First-principles data

Calculations on the Mo2GaN(10-11) surface (No. 194) with r²SCAN (remark: perhaps lowered by a distortion) yield a surface energy per unit area of 1.44 J m⁻².
Calculations on PbCu15ZnGa8Al7Te32 (No. 81) with HSEsol yield a ΔHf of -0.42 eV/atom.
Calculations on V9Hg2B16 (Immm) with r²SCAN yield an elongation of the Wulff polyhedron of 1.01, a flatness of the minimum-surface-energy crystal shape of 4.44, a relative area of the most exposed facet family in the Wulff construction of 68 %, a weighted surface energy γ̄ (Wulff shape) of 1.05 J m⁻², a ΔEf (5 nm particle) of -0.549 eV/atom and a sphericity of the equilibrium crystal shape of 0.64.
Calculations on the Nb2Ni5Cu(010) surface (No. 6) (NSP calculation) with r²SCAN yield a surface energy per unit area of 2.31 J m⁻².
With DD-r2SCANH, we obtain for SiO2 (C2/m) a minimum direct energy gap less the fundamental gap with the dielectric-dependent hybrid DD-r²SCANH of 0.00 eV.
Calculations on K2LiTe (No. 160) with r2SCAN+rVV10 yield a ρ of 2.05 g cm⁻³, an E_hull (compound itself excluded from the hull) of 81 meV atom⁻¹, a cohesive energy (E_coh) of 2.36 eV/atom and a DOS at EF of 0.26 per eV per atom.
Calculations on SrCu2SiS4 (No. 121) (face: (0 0 1)) with r2SCAN+rVV10 yield an A({001})/A_total from the Wulff construction of 25 %.
With TASK, we obtain for LiScC (No. 216) a calculated energy difference ΔEg between the smallest direct and fundamental band gaps in TASK of 0.00 eV.
With r2SCAN+U, we obtain for Ti7O9 (C2/m) a calculated minimum direct band gap of 0.88 eV.
With r2SCAN+rVV10, we obtain for the (12-1) surface of KNa7(C2O4)4 (P1) a surface energy per unit area of 0.36 J m⁻².
With HSE06, we obtain for Lu2MgGeO6 (No. 14) a calculated VBM–CBM gap of 6.56 eV.
With r2SCAN+U, we obtain for AuGe7V16O48 (No. 1) a ΔHf of -2.15 eV/atom.